First-principles data

Crystal, Symmetry, Case, Functional, Remark, E_form [eV]
TiHf2NbO8, Cmm2, "neutral Nb-on-Hf antisite (site 1 of 2), 24-atom cell, from the pure elements", PET-OMat-S (machine-learned potential), -, 3.08
Au12In3Bi, Amm2, "neutral point defect V_In (site 2 of 2), vs. pure elements, 32 atoms/cell", SCAN+rVV10, doubtful: it includes the strain energy of another functional's geometry, 1.64
Sc4RhPd2In, R-3m, "neutral point defect Pd_In, vs. pure elements, 32 atoms/cell", r²SCAN, -, -0.66
RuPtAl4, R-3m, "neutral Ru-on-Al antisite (10-fold site), 24-atom cell, from the pure elements", LDA, doubtful: it includes the strain energy of another functional's geometry, 1.80
Ba4CaAl5Sn, P-6m2, "neutral point defect V_Al (3-fold site), vs. pure elements, 33 atoms/cell", HSE06, doubtful: it includes the strain energy of another functional's geometry, 1.07
Ta3Nb13, Amm2, "neutral point defect Nb_Ta (next to 6 Nb and 2 Ta), 32-atom supercell, Ta-rich conditions", r²SCAN, -, -0.02
LaRuRhAs2, I-4m2, "neutral point defect V_La, vs. pure elements, 25 atoms/cell", PBEsol, -, 3.46
Ti4Pd4Zn, I4/mmm, "neutral Zn-on-Ti antisite, 27-atom cell, from the pure elements", r²SCAN, -, 0.02
Lu4B3C4, P2/m, "neutral point defect V_C (site 1 of 2), vs. pure elements, 44 atoms/cell", PBEsol, -, 0.95
Pd5Si, Cmcm, "neutral Pd vacancy (next to 12 Pd), 36-atom cell, Si-rich", r²SCAN, -, 0.73
In2Ga2PSb3, P3m1, "neutral In-on-Ga antisite (next to 1 P and 3 Sb), 32-atom cell, from the pure elements", optB88-vdW, doubtful: it includes the strain energy of another functional's geometry, 0.39
LaAuIn5, P4/mmm, "neutral point defect In_La, vs. pure elements, 28 atoms/cell", r²SCAN, -, 2.83
HfZr2N3, P-6m2, "neutral Zr vacancy (site 2 of 3), 48-atom cell, from the pure elements", PET-OMAD-S (machine-learned potential), -, 5.27
InGa5Al2P8, Pm, "neutral point defect Al_Ga (site 1 of 5), vs. pure elements, 32 atoms/cell", SOGGA11, doubtful: it includes the strain energy of another functional's geometry, -0.85
SnGe10Si, Cm, "neutral point defect V_Ge (site 5 of 10), vs. pure elements, 36 atoms/cell", optB86b-vdW, doubtful: it includes the strain energy of another functional's geometry, 0.63
La2IrPd3Ga4, P-4m2, "neutral point defect Pd_La, vs. pure elements, 30 atoms/cell", r2SCAN-L, doubtful: it includes the strain energy of another functional's geometry, 2.76